Computed values

We ran r2SCAN ΔSCF on r2SCAN+rVV10 geometries on a surface Ru atom (bonded to H, O and 9 Ru, and to Si of the adsorbate; 1.0 Å below the adsorbate-free surface's top heavy atom; one of 2 alike) beside reacted SiH4 (split into SiH2 (on Ru) and 2 × H (on Ru)) on Ru(0001) with a quarter monolayer of atomic oxygen adsorbed at hcp hollows in a (2×2) arrangement (coverage 0.99 × 10¹⁴ cm⁻²) (remark: its lab check passed, but had no case like this; other products may be lower) and found that its Ru 3d5/2 binding energy (referenced to the Fermi level, calibrated to one measured line) is 280.00 eV, its E<sub>B</sub>(Ru 3d5/2) − E<sub>B</sub>(substrate Ru 3d5/2) is 0.01 eV, its initial-state term of ΔE<sub>B</sub>(Ru 3d5/2) relative to the substrate line is -0.01 eV and its Ru 3d5/2 final-state shift vs. the substrate line is 0.02 eV.